Computed values

Calculations on the (311) surface of Fe3Ge (Pm-3m) (6.5 Å film) with HSE06 yield a density of electronic states g(E) within roughly 0.2 eV on either side of the Fermi level of 0.346 states/eV per atom, a spin polarization around the Fermi energy of -4.73 % and a largest on-site spin moment of 3.098 μB.
With LDA, we obtain for a two-dimensional structure of monoclinic ordered Zr₀.₇₅Ti₀.₂₅Se₀.₅Te₁.₅ (P2/m, no. 10) (2-layer-thick film) a density of electronic states g(E) within roughly 0.2 eV on either side of the Fermi level of 0.299 states/eV per atom.